Calculated properties

With PET-MAD-S 1.6 (machine-learned potential), we obtain for orthorhombic Cd3Zn5 (Pmm2) (remark: doubtful: it relaxed to a cell whose proportions differ from the given one's by over 8%) a formation energy of 0.07 eV per atom. Calculations on cubic CLi (Fm-3m) with PET-OMat-S (machine-learned potential) yield a formation energy of 1.88 eV per atom. As measured, Li2C2 (Immm) has a formation enthalpy of -59.4 kJ/mol (298 K). With PBE, we obtain for orthorhombic Dy3Ni4P4 (Pmmm) a formation energy of -1.13 eV per atom. Calculations on Fe5Co2Pt2Pd (P4/mmm) with r2SCAN (remark: doubtful: it includes the strain energy of another functional's geometry) yield a formation energy of -0.20 eV per atom. With LDA, we obtain for rhombohedral Cd2SSe (R3m) a formation energy of -0.61 eV per atom. With PBEsol, we obtain for Zr4CdGeC2 (P-6m2) a formation energy of -0.75 eV per atom. With r2SCAN, we obtain for tetragonal Cr2N2TaW (P4mm) (remark: doubtful: it includes the strain energy of another functional's geometry) a formation energy of -0.47 eV per atom. Calculations on a two-dimensional (2D) nanosheet of Ga4Se3Te3 with PBE yield a formation energy of -0.32 eV per atom.